First-principles data

Task: estimate the r2SCAN+rVV10 result for H2O adsorbed on the hydroxylated monoclinic HfO2 (-111) surface (2.3 terminal OH/nm² and 2.3 bridging OH/nm²) (coverage 0.76 per nm², intact).
Answer: shortest bond from adsorbate O to surface Hf 2.29 Å, shortest hydrogen bond (O-H···O, from the adsorbate's H to the acceptor) 1.65 Å and largest change in O-H bond length on adsorption 0.047 Å